Calculated properties

GeAs2Te4 in R-3m, sheet, 1 layer by HISS -> calculated energy band gap 0.86 eV